DFT results

single Cl-for-Al substitution 4.9 Å under the mixed Al–Sc termination of Al3Sc(111) | r2SCAN+rVV10 on rescaled rev-vdW-DF2 geometries (remark: the same calculation in rev-vdW-DF2 missed its lab check on pure metals) | formation energy of substitutional Cl on the Al site relative to HCl(g) − 1/2 H2(g) and Al(s): 1.85 eV
amorphous InGaZnO4 of low density (5.53 g/cm³), Ga atom (bonded to 4 O; 3.29 Å from the defect) at an O vacancy (charge 0; the missing O was bonded to 1 In, 1 Ga and 1 Zn; nearest metals Ga at 1.5 Å, Zn at 1.7 Å, In at 2.1 Å, Ga at 2.8 Å and Ga at 3.3 Å) | HSE06 on r2SCAN geometries (remark: such values missed their lab check; a learned potential made the glass) | nuclear quadrupole coupling constant C_Q of ⁷¹Ga: 14.1 MHz